Simulation summary

tetragonal NiCo2Fe3 [P4/mmm], +1.8% [100]/[001] shear strain | DFT-r2SCAN | density of electronic states g(E) within roughly 0.2 eV on either side of the Fermi level: 0.827 states/eV per atom | spin polarization near the Fermi level: -66.59 % | maximum spin magnetic moment on a single atom: 3.055 μ_B | E_strain: 1.484 meV atom⁻¹ | σ_shear: 2.310 GPa
rhombohedral Sr4Ca [R-3m] | PET-OMAD-S (machine-learned potential) | formation energy per atom: 0.01 eV/atom
hexagonal AlCsSiO4 [P63] | DFT-r2SCAN | mass per unit volume: 3.681 g/cm³ | nearest-neighbor distance averaged over all atoms: 1.857 Å | a-axis lattice constant: 5.455 Å | lattice constant c: 8.820 Å | average of the 9 shortest interatomic distances from the Cs site: 3.255 Å
hexagonal HfSiC2 [P63mc], biaxially strained by +0.5% in the (0001) plane | DFT-PBE (remark: without LO-TO splitting) | maximum zone-center phonon frequency (no LO-TO splitting): 797 cm^-1